Calculated properties

We ran r2SCAN meta-GGA on a dilute Sr-on-Zr substitution in AlB2-type ZrB2 and found that its enthalpy of solution at saturation is 2.94 eV and its ΔV is 8.8 Å³ per solute atom.
We ran r2SCAN meta-GGA on a single cobalt impurity atom in tetragonal Al3Ru4B2 (P4/mmm) (remark: it replaces Ru) and found that its enthalpy of solution at saturation is 0.00 eV and its ΔV is -4.1 Å³ per solute atom.
We ran r2SCAN meta-GGA on a single tellurium impurity atom in skutterudite Ru4LaSb12 (remark: it replaces Sb) and found that its enthalpy of solution at saturation is 0.27 eV and its ΔV is 1.3 Å³ per solute atom.
When a single iron impurity atom in cubic Zn3Zr3N (Fd-3m) is calculated with r2SCAN meta-GGA (remark: it replaces Zn), the enthalpy of solution at saturation is 0.42 eV, the ΔV is -0.6 Å³ per solute atom and the solute magnetic moment is 2.8 μB.
We ran r2SCAN meta-GGA on a dilute O-on-B substitution in tetragonal V3B2 (P4/mbm) and found that its enthalpy of solution at saturation is 2.35 eV and its ΔV is -0.1 Å³ per solute atom.
We ran r2SCAN meta-GGA on a dilute B-on-Ge substitution in hexagonal PdScGe (P-62m) and found that its enthalpy of solution at saturation is 1.16 eV and its ΔV is -10.0 Å³ per solute atom.
When a single cobalt impurity atom in trigonal Ti6O (P-31c) is calculated with r2SCAN meta-GGA (remark: it replaces Ti), the enthalpy of solution at saturation is 1.92 eV, the ΔV is -3.4 Å³ per solute atom and the solute magnetic moment is 1.5 μB.
We ran r2SCAN meta-GGA on a dilute Zn solute in η2-CuAl (C2/m) (remark: it replaces Al) and found that its enthalpy of solution at saturation is -0.09 eV and its ΔV is -1.0 Å³ per solute atom.
We ran r2SCAN+rVV10 on a dilute Si solute in mitrofanovite Pt3Te4 (R-3m) (remark: it replaces Te) and found that its enthalpy of solution at saturation is 1.46 eV and its ΔV is -1.4 Å³ per solute atom.
We ran r2SCAN meta-GGA on a single selenium impurity atom in hexagonal Ru7Co (P-6m2) (remark: it replaces Ru) and found that its enthalpy of solution at saturation is 2.25 eV and its ΔV is 2.7 Å³ per solute atom.
When a single silicon impurity atom in rhombohedral Mo6SrS8 (R-3) is calculated with r2SCAN meta-GGA (remark: it replaces S), the enthalpy of solution at saturation is 1.94 eV and the ΔV is -2.4 Å³ per solute atom.
When a dilute Al solute in Sc2Co21B6 (Fm-3m) is calculated with r2SCAN meta-GGA (remark: it replaces Sc), the enthalpy of solution at saturation is -0.13 eV and the ΔV is -5.5 Å³ per solute atom.
We ran r2SCAN meta-GGA on a dilute As solute in Ir3Si4 (Pnma) (remark: it replaces Si) and found that its enthalpy of solution at saturation is 0.99 eV and its ΔV is 3.5 Å³ per solute atom.
When a single gallium impurity atom in orthorhombic Y5Si4 (Pnma) is calculated with r2SCAN meta-GGA (remark: it replaces Si), the enthalpy of solution at saturation is 0.08 eV and the ΔV is 2.9 Å³ per solute atom.
When a single copper impurity atom in delta-SnAu is calculated with r2SCAN meta-GGA (remark: it replaces Au), the enthalpy of solution at saturation is 0.11 eV and the ΔV is -9.0 Å³ per solute atom.
When a single copper impurity atom in monoclinic Zr5MgN6 (C2/m) is calculated with r2SCAN meta-GGA (remark: it replaces Mg), the enthalpy of solution at saturation is 1.28 eV and the ΔV is 1.7 Å³ per solute atom.